{"compound": "Al2 Ti3 W3", "space_group": "R32", "system": "(10-10) surface, 4.1 Å thick film", "method": "r2SCAN meta-GGA", "N(E) within ~0.2 eV of E_F [states/eV per atom]": 0.871}
{"compound": "Co2 Ta1 Ti1", "space_group": "P4/mmm", "system": "(110) surface, 8.0 Å thick film", "method": "r2SCAN meta-GGA", "N(E) within ~0.2 eV of E_F [states/eV per atom]": 0.826}
{"compound": "Mo1 Si1 Ta1", "space_group": "Ima2", "method": "vdW-DF-cx", "N(E) within ~0.2 eV of E_F [states/eV per atom]": 0.787}
{"compound": "Ru3Ga2Al", "system": "(010) film, about 13 Å thick ({110} on the underlying cubic axes), with Si for the outermost Ga", "method": "WC", "N(E) within ~0.2 eV of E_F [states/eV per atom]": 0.773}
{"compound": "Ta2Co3Au2", "space_group": "R-3m", "system": "(0001) surface, 6.6 Å film", "method": "GGA-PBEsol", "N(E) within ~0.2 eV of E_F [states/eV per atom]": 0.838, "spin polarization near E_F [%]": -20.72, "max. atomic spin moment m_s [Bohr magnetons]": 1.315}
{"compound": "Mo1 Sc2 Si2", "space_group": "P4/mbm", "system": "(100) surface, 6.7 Å thick film", "method": "r2SCAN meta-GGA", "N(E) within ~0.2 eV of E_F [states/eV per atom]": 0.933}
{"compound": "Cu2 Pt1", "space_group": "P-3m1", "method": "DFT-LDA", "N(E) within ~0.2 eV of E_F [states/eV per atom]": 0.364}
{"compound": "Au1 Pd2 Zn1", "system": "(110) film, roughly 9 angstroms thick", "method": "vdW-DF3-opt2", "N(E) within ~0.2 eV of E_F [states/eV per atom]": 0.257}
{"compound": "Bi2 Mg4 N1", "space_group": "I4/mmm", "system": "(100) surface, 6.5 Å thick film", "method": "r2SCAN meta-GGA", "N(E) within ~0.2 eV of E_F [states/eV per atom]": 0.387}
{"compound": "In3 Sb2", "space_group": "P-3m1", "system": "(10-10) surface, 8.5 Å thick film", "method": "r2SCAN+SOC", "N(E) within ~0.2 eV of E_F [states/eV per atom]": 0.389}
{"compound": "Nb5WMn4", "space_group": "P4/mmm", "system": "(101) surface, 12.0 Å film", "method": "r2SCAN meta-GGA", "N(E) within ~0.2 eV of E_F [states/eV per atom]": 0.586, "spin polarization near E_F [%]": 3.05, "max. atomic spin moment m_s [Bohr magnetons]": 4.142}
{"compound": "SrSc4Zn5", "space_group": "P4/mmm", "system": "(110) surface, 7.2 Å film", "method": "GGA-PBEsol", "N(E) within ~0.2 eV of E_F [states/eV per atom]": 0.925}
{"compound": "Na", "space_group": "Im-3m", "system": "(111) surface, 4.8 Å thick film", "method": "mBEEF", "remark": "doubtful", "N(E) within ~0.2 eV of E_F [states/eV per atom]": 0.549}
{"compound": "ordered Mg₀.₈Zn₀.₂In", "space_group": "P4/mmm", "system": "(101) surface, 12.6 Å thick film", "method": "HSE06 hybrid DFT", "remark": "doubtful", "N(E) within ~0.2 eV of E_F [states/eV per atom]": 0.346}
{"compound": "HfV2P", "space_group": "Cmcm", "system": "(100) surface, 6.7 Å film", "method": "HISS", "N(E) within ~0.2 eV of E_F [states/eV per atom]": 0.588}
{"compound": "Ag7 Cu3", "space_group": "P4/mmm", "system": "(101) surface, 8.5 Å thick film", "method": "DFT-LDA", "N(E) within ~0.2 eV of E_F [states/eV per atom]": 0.323}